DFT results

[ωB97M-V/SMD//B3LYP-D4] acidic hydrolysis of the Si-Si bond of Si(SiH₃)₂F-SiH₃ (Si cluster model) by H₃O⁺(aq), 3 extra explicit H2O, [etchant] = 1 M, associative pathway (remark: this method missed its lab check; probably too high, as the hydronium must stay beside the bond): gas-phase electronic part of the Gibbs energy barrier at 25 °C = 270.7 kJ/mol, continuum solvation part of the Gibbs energy barrier at 25 °C = -177.0 kJ/mol, zero-point part of the Gibbs energy barrier at 25 °C = 10.6 kJ/mol, thermal enthalpy part of the Gibbs energy barrier at 25 °C = -7.0 kJ/mol, entropic (-TΔS) part of the Gibbs energy barrier at 25 °C = 69.1 kJ/mol